Computed values

Task: estimate the r²SCAN result for the niobium tin arsenide Nb₁₂Sn₃As (#47).
Answer: product of resistivity and electron mean free path along the least favourable axis 16.0 ×10⁻¹⁶ Ω m²

Q: What does r2SCAN+rVV10 give for the rubidium barium indium arsenide RbBaInAs₂ (#12)?
A: The occupation n_4p per Rb atom is 6.0, the normalized first moment of the occupied Rb 4p projected density of states about the VBM is -12.04 eV, the occupation n_5p per Ba atom is 6.0, the normalized first moment of the occupied Ba 5p projected density of states about the VBM is -13.35 eV, the occupation n_5s per In atom is 1.1 and the normalized first moment of the occupied In 5s projected density of states about the VBM is -5.55 eV.

Q: What does r²SCAN give for the potassium lithium copper fluoride K₃Li₂CuF₈ (#164)?
A: The formation energy is -2.68 eV/atom.

Task: estimate the r²SCAN result for the calcium silver silicide CaAgSi (#187).
Answer: real relative permittivity (n² − k²) at 633 nm -0.80 and imaginary dielectric function ε2(633 nm) 19

Q: What does r²SCAN give for Ca6Mg2N (Fm-3m)?
A: The imaginary part of the interband dielectric function at 3 eV is 4.7 and the imaginary part of the interband dielectric function at 5 eV is 3.0.

Task: estimate the r²SCAN result for Sc₄IrPd₂Zn intermetallic (#166).
Answer: L* 72, colour parameter a* 0.00, colour coordinate b* 12 and C* 12

Q: What does r²SCAN give for F₃OSb (#19)?
A: The distance between the nearest antimony and fluorine atoms is 1.86 Å and the distance between the nearest antimony and oxygen atoms is 1.90 Å.

Q: What does r²SCAN give for GdRh₂In intermetallic (#123)?
A: The average net Bader charge per Gd atom is 1.45 e, the average net Bader charge per Rh atom is -0.89 e and the average net Bader charge per In atom is 0.33 e.

Q: What does r²SCAN give for GeLi₄O₆Pt (#5)?
A: The occupation n_5d per Pt atom is 7.7, the normalized first moment of the occupied Pt 5d projected density of states about the VBM is -3.53 eV, the occupation n_4s per Ge atom is 0.6, the normalized first moment of the occupied Ge 4s projected density of states about the VBM is -7.64 eV, the occupation n_4p per Ge atom is 0.9 and the normalized first moment of the occupied Ge 4p projected density of states about the VBM is -5.20 eV.

Task: estimate the r²SCAN result for CaYGa₂Al₂ intermetallic (#164).
Answer: 450 nm reflectance 38 %, 550 nm reflectance 49 %, 633 nm reflectance 45 % and 650 nm reflectance 44 %

Task: estimate the r2SCAN+SOC result for the barium tin sulfide BaSnS₂ (#11).
Answer: spin-splitting energy ΔE (VB) 0.00 meV, valence-band linear Rashba/Dresselhaus spin-splitting coefficient 0.00 eV Å, conduction-band spin splitting Δc 0.00 meV and conduction-band spin-splitting constant α 0.00 eV Å

Q: What does r²SCAN give for the potassium lithium uranium sulfide KLiUS₃ (#63)?
A: The distance between the nearest lithium and sulfur atoms is 2.38 Å, the distance between the nearest uranium and sulfur atoms is 2.72 Å and the distance between the nearest potassium and sulfur atoms is 3.24 Å.